Simulation summary

Crystal  Symmetry  System  Functional  Remark  Result
PbTe3  P4/mmm  -  DFT-HSE06  -  V/N 33.2 Å³ per atom
Al2TeSe4  I4/m  -2% uniaxial strain along [110]  GW (G₀W₀@HSE06)  -  theoretical Eg^dir 3.110 eV
RhPt2Ga2  P-3m1  -  AM05  -  DOS near EF (about ±0.2 eV) 0.217 states/eV per atom
IrRhZnGa  F-43m  -  DFT-r2SCAN  -  DOS near EF (about ±0.2 eV) 0.237 states/eV per atom; avg. Fermi velocity vF 9.472 10⁵ m/s
VRhSb  F-43m  -  TM  -  magnetic moment per atom 0.33 μB per atom
SiSSe  Ima2  at 6 GPa  r²SCAN+D3(BJ)  without LO-TO splitting  ω_max(Γ) 608 cm-1
Mg2BeHgZn2Te6  C2  -  DFT-PBEsol  -  average electron effective mass 0.12 m_0
YIn2SbTe6  Pm  -  rVV10  -  lowest ω_opt(Γ) (< 0 if imaginary) 24.00 cm-1